Simulation summary

Zr substituting for Hf in Ti2HfCN2 (P-3m1) (25% Zr) was studied in r2SCAN+SOC, where its DOS near E$_{F}$ (about ±0.4 eV) equals 0.328 states/eV per atom.
A neutral Sb vacancy defect (next to 4 Ag and 2 Sn) in tetragonal AgSn$_{4}$Sb$_{5}$ (I4/mmm, No. 139) (calculated in a cell of 50 atoms) was studied in HSE06, where its DOS near E$_{F}$ (about ±0.4 eV) equals 0.422 states/eV per atom.
Within PBEsol, a neutral Co-on-Sn antisite (next to 2 Ag, 1 Au, 3 Co and 3 Sn) in Co2AuAgSn4 (P2/m) (32-atom cell) is found to have a DOS near E$_{F}$ (about ±0.4 eV) of 0.674 states/eV per atom, a near-E$_{F}$ spin polarization of -9.16 %, a net spin magnetic moment per cell of 3.188 Bohr magnetons and a maximum local spin moment of 1.832 Bohr magnetons.
Within PBEsol, hexagonal Sr$_{2}$AgPdNi$_{7}$Au (P$\bar{6}$m2, No. 187) is found to have a DOS near E$_{F}$ (about ±0.4 eV) of 1.173 states/eV per atom, a near-E$_{F}$ spin polarization of -37.44 %, a maximum local spin moment of 0.442 Bohr magnetons and a Sr$_{2}$AgPdAu$_{8}$–Sr$_{2}$AgPdNi$_{8}$ mixing energy (P$\bar{6}$m2 endmembers as reference) of 14.09 meV atom⁻¹.
A Re-for-Mn substitution (12-fold site) in cubic Mn$_{23}$C$_{6}$ (Fm$\bar{3}$m, No. 225) (1-in-23 replacement) was studied in r²SCAN (remark: doubtful), where its DOS near E$_{F}$ (about ±0.4 eV) equals 0.814 states/eV per atom, its near-E$_{F}$ spin polarization equals 2.38 %, its net spin magnetic moment per cell equals 22.44 Bohr magnetons and its maximum local spin moment equals 3.505 Bohr magnetons.
An In-for-Ru substitution in B2 TiRu (1-in-16 replacement) was studied in r²SCAN, where its DOS near E$_{F}$ (about ±0.4 eV) equals 0.325 states/eV per atom.
Within r²SCAN, tetragonal Sr$_{2}$CaPd$_{4}$In$_{3}$ (P$\bar{4}$m2, No. 115) is found to have a DOS near E$_{F}$ (about ±0.4 eV) of 0.521 states/eV per atom.
Within MN15-L, a neutral Hf vacancy in CrTiHfN3 (P3m1) (24-atom cell) (remark: not the ground state) is found to have a DOS near E$_{F}$ (about ±0.4 eV) of 0.242 states/eV per atom, a near-E$_{F}$ spin polarization of 0.56 % and a maximum local spin moment of 3.062 Bohr magnetons.
Within r²SCAN, Ni substituting for Au (site 1 of 3) in PtAu3 (Pmm2) (1 in 24) is found to have a DOS near E$_{F}$ (about ±0.4 eV) of 0.521 states/eV per atom.
Within HSE06, a neutral Mg vacancy defect in trigonal Mg$_{3}$Y$_{3}$IrCuZn (P3, No. 143) (calculated in a cell of 27 atoms) is found to have a DOS near E$_{F}$ (about ±0.4 eV) of 0.649 states/eV per atom.
A Re-for-Ni substitution in B2 nickel monoaluminide (1-in-16 replacement) was studied in PBEsol, where its DOS near E$_{F}$ (about ±0.4 eV) equals 0.469 states/eV per atom.
A neutral Al-on-Ir antisite defect in tetragonal IrAl$_{2}$O$_{6}$ (P4$_{2}$/mnm, No. 136) (calculated in a cell of 36 atoms) was studied in SCAN, where its DOS near E$_{F}$ (about ±0.4 eV) equals 0.366 states/eV per atom.
Al substituting for Ni in NiB (Cmcm) (1 in 12) was studied in PBEsol, where its DOS near E$_{F}$ (about ±0.4 eV) equals 0.386 states/eV per atom.
An Au-for-Pt substitution (site 1 of 4) in tetragonal Ti$_{2}$Pt$_{9}$Ge (P4/mmm, No. 123) (1-in-18 replacement) was studied in MS-PBEl, where its DOS near E$_{F}$ (about ±0.4 eV) equals 0.569 states/eV per atom.
Within HSE06, Pt substituting for Al in Heusler MnFe2Al (Fm-3m) (25% Pt) (remark: not the ground state) is found to have a DOS near E$_{F}$ (about ±0.4 eV) of 0.383 states/eV per atom, a near-E$_{F}$ spin polarization of -31.07 %, a net spin magnetic moment per cell of 40.39 Bohr magnetons and a maximum local spin moment of 4.128 Bohr magnetons.
Within HSE06, tetragonal Zr$_{2}$PtGa$_{2}$ (P4/mbm, No. 127) is found to have a DOS near E$_{F}$ (about ±0.4 eV) of 0.270 states/eV per atom.